{"compound": "gaseous MnOCl⁺", "system": "sextet, rearranged, cation of: chlorooxomanganese", "method": "r2SCAN-D4//ωB97X-D3(BJ)", "remark": "the quartet is spin-contaminated, so the true gap may differ much; a ground state's spin is unsure", "change in electronic energy from sextet to quartet [eV]": -0.55}
{"compound": "amorphous InGaZnO4 (cooled at 3 K/ps)", "system": "O atom (bonded to 1 In and 2 Zn; 1.68 Å from the defect) at interstitial H (charge +1; as a hydroxyl; nearest metals Zn at 2.4 Å, Zn at 2.4 Å, In at 2.6 Å, Zn at 2.7 Å and In at 2.9 Å)", "method": "r2SCAN", "remark": "such values missed their lab check; a learned potential made the glass", "¹⁷O quadrupolar coupling constant C_Q [MHz]": -3.49, "quadrupolar asymmetry parameter η_Q": 0.87}
{"compound": "Ir (iridium)", "space_group": "Fm-3m", "system": "substitutional Br", "method": "RPBE + defect scattering theory", "specific residual resistivity (dilute limit) [μΩ cm per at.%]": 5.30}
{"compound": "gaseous WO", "method": "ωB97M-V//PBE0-D3(BJ)", "remark": "spin-orbit coupling is treated only roughly; a ground state's spin is unsure", "broken-symmetry singlet–triplet energy difference, E(BS singlet) − E(triplet) [kJ/mol]": 38.8}
{"compound": "Al on In's site with added H near the interface of amorphous Al2O3 on amorphous In3GaZn2O8", "system": "2.3 Å into the amorphous In3GaZn2O8 from interface 1", "method": "r2SCAN", "remark": "one site in one model; not checked against measurements", "binding energy (positive if bound) relative to interstitial H 5.3 Å into the amorphous In3GaZn2O8, Fermi level at the VBM of amorphous In3GaZn2O8 [eV]": -0.01, "energy to release H to an interstitial site 5.3 Å into amorphous In3GaZn2O8, Fermi level at mid-gap of amorphous In3GaZn2O8 [eV]": 0.13, "binding energy (positive if bound) relative to interstitial H 5.3 Å into the amorphous In3GaZn2O8, Fermi level at the CBM of amorphous In3GaZn2O8 [eV]": 0.13}
{"compound": "polar orthorhombic (Pca21) ZrO2 with Al on 6.25% of the cation sites and compensating vacancies on 1.56% of the O sites", "system": "stress-free, one quasi-random Zr30Al2O63 cell, single domain, axis 1 the long one and 3 along the polarization as counted from fluorite", "method": "r2SCAN+rVV10", "remark": "not checked against measurements; functionals disagree widely", "piezoelectric coefficient e33 [C/m2]": -1.41}
{"compound": "monoclinic (P21/c) Hf0.5Zr0.5O2", "system": "clamped to the polar phase's (101) plane at -3% biaxial strain, in its own lowest orientation, one quasi-random Hf16Zr16O64 cell", "method": "r2SCAN+rVV10", "remark": "not checked against measurements; the monoclinic phase is strongly distorted", "average low-frequency dielectric constant at constant strain": 24.1, "static permittivity normal to the film (at fixed strain, with its long axis at about 45° to the film's normal, its twofold axis in the film's plane and the normal within its acute angle)": 20.6, "orientationally averaged ε_∞": 4.72, "minimum principal static dielectric constant (clamped, constant strain)": 16.5, "ε_2^S (static, ε_1^S ≤ ε_2^S ≤ ε_3^S, principal values)": 21.2, "maximum principal value of the clamped static dielectric tensor (constant strain)": 34.7}
{"compound": "surface-hydroxylated m-HfO2(-111) (2.3 OH_t and 2.3 OH_br per nm²)", "system": "Cl atom (bonded to Zr, and to Hf of the surface; one of 2 alike) of intact adsorbed ZrCl4, 0.76 nm⁻² coverage", "method": "r2SCAN on r2SCAN+rVV10 geometries", "remark": "at best metastable, as a reacted form is lower; a bond of the surface opens", "Bader effective charge of chlorine in the ground state [e]": -0.67, "net Bader charge of the core-ionized chlorine atom, core-hole charge included [e]": 0.03, "ΔN_Bader of the adsorbate (core-hole state minus ground state, overestimates charge transfer)": 0.22, "highest minus lowest initial-state Cl 2p3/2 core-level shift (CLS) among like atoms [eV]": 0.30}
{"compound": "bare NiAl(110) following iodine adsorption, 8.7 × 10¹⁴ cm⁻² I added", "system": "A = 0.92 nm² per surface cell", "method": "r2SCAN+rVV10", "remark": "a rebuilt layer, which a real surface needn't reach; from a provisional projection", "average Ni-Al back-bond ICOHP before surface modification (bonds that stay intact, surface Ni that receives 1 added I) [eV]": -1.55, "mean ICOHP of remaining nickel–aluminum back bonds after the modification at surface Ni attached to 1 added I [eV]": -1.51}
{"compound": "m-ZrO2 (-111) slab in vacuum (P21/c, 5 cation layers)", "system": "O → 2 Cl substitution, 1 per 44 Å² on each side", "method": "r2SCAN+rVV10", "remark": "not checked against measurements", "ECoN in cation layer 1 from the surface (mean of both sides)": 6.4, "ECoN in cation layer 2 from the surface (mean of both sides)": 6.8, "ECoN in cation layer 3 from the surface (mean of both sides)": 6.7}
{"compound": "free-standing Hf0.5Zr0.5O2 slab (parent phase: polar orthorhombic Pca21, orientation: (100), cation layers: 4)", "system": "polar c axis, alternating Hf and Zr planes, relaxed in-plane lattice parameters, as-cut areas used, clean surfaces labeled by the as-cut polarization", "method": "r2SCAN+rVV10", "remark": "not checked against measurements; the film left that phase as it relaxed, and what it became depends on the search; the k-mesh can miss a band edge", "surface ionization energy at the positive end of the polarization [eV]": 8.47, "ionization energy of the negative polar surface [eV]": 8.47, "electron affinity of the positive polar surface [eV]": 3.88, "electron affinity χ of the negatively poled surface [eV]": 3.88, "computed band gap (counting any surface states) [eV]": 4.59}
{"compound": "acetic acid adsorbed on amorphous SiO2 with 2.1 OSiMe3 and 2.1 OH per nm²", "system": "molecularly adsorbed at 0.69 per nm²", "method": "r2SCAN+rVV10", "remark": "one small patch, and a learned potential made the glass; the surface is metastable, as it has a lower form; at best metastable, as a reacted form is lower in r2SCAN+rVV10", "closest H···O hydrogen-bonding contact, surface O-H as donor [Å]": 1.78, "largest C-O bond length change upon adsorption [Å]": -0.025, "largest O-H bond length change upon adsorption [Å]": 0.013, "largest Δd(C-C) on adsorption [Å]": -0.002}